GaAs(110) clean surface, reaction NH2N(CH3)2(g) → NH2* + N(CH3)2* (dissociative adsorption; NH2 goes to the As atom and N(CH3)2 to the Ga atom) at two bonded surface atoms (bare Ga and bare As), 1.35 nm² cell by r2SCAN+rVV10 → length of the new N-As bond in the product 2.02 Å, length of the new N-Ga bond in the product 1.93 Å